Computed values

Calculations on intermetallic TiV6Cr2 in C2/m, no. 12 with DFT (r2SCAN) yield a Ti 3d orbital occupancy per atom of 2.9, a barycentre of the filled part of the Ti 3d band referenced to the Fermi energy of -1.48 eV, a V 3d orbital occupancy per atom of 4.0, a barycentre of the filled part of the V 3d band referenced to the Fermi energy of -1.50 eV, a Cr 3d orbital occupancy per atom of 5.3 and a barycentre of the filled part of the Cr 3d band referenced to the Fermi energy of -1.58 eV.

Calculations on intermetallic Zr2Cu2Ga in P4/mbm, no. 127 with DFT (r2SCAN) yield a Ga 4p orbital occupancy per atom of 2.8 and a barycentre of the filled part of the Ga 4p band referenced to the Fermi energy of -2.51 eV.

With DFT (r2SCAN), we obtain for intermetallic Y5Ru4Cu in P4/mmm, no. 123 an Y 4d orbital occupancy per atom of 2.1, a barycentre of the filled part of the Y 4d band referenced to the Fermi energy of -1.91 eV, a Ru 4d orbital occupancy per atom of 7.5, a barycentre of the filled part of the Ru 4d band referenced to the Fermi energy of -1.56 eV, a Cu 3d orbital occupancy per atom of 9.7 and a barycentre of the filled part of the Cu 3d band referenced to the Fermi energy of -3.18 eV.

With r2SCAN+rVV10, we obtain for Ba2Au2Sb in C2/m a Sb 5p orbital occupancy per atom of 4.5 and a barycentre of the filled part of the Sb 5p band referenced to the Fermi energy of -2.18 eV.